First-principles data

Q: What does HISS give for an O vacancy near the interface of amorphous Al2O3 on amorphous In3GaZn2O8 (0.6 Å into the amorphous In3GaZn2O8 from interface 2, at a site bonded to 1 Al + 1 Ga + 1 In, Fermi level at the VBM of amorphous In3GaZn2O8, against O2 molecules) (remark: one site in one model; not converged with the cell's size; a lower structure may be missing; not checked against measurements)?
A: The E^f (q = +2) is -1.23 eV.